Calculated properties

MgBi2O6 (C2/m) | HISS+SOC | electron effective mass m*: 0.31 m₀
Ca2O2Cl3 (C2/m), -1% uniaxial strain along [100] | r²SCAN | average volume per atom: 21.6 Å3/atom
tetragonal Ac1 Ag1 O1 Se1 (No. 129), +1% isotropic strain within the (110) plane | PBEsol (remark: without LO-TO splitting) | highest optical phonon frequency at Γ: 415 cm⁻¹
hexagonal Ga1 Lu3 N6 Y2 (No. 187), cell parameters taken from Sc₃Y₂GaN₆ | DSH | calculated smallest valence-to-conduction band gap at the same k-point: 2.832 eV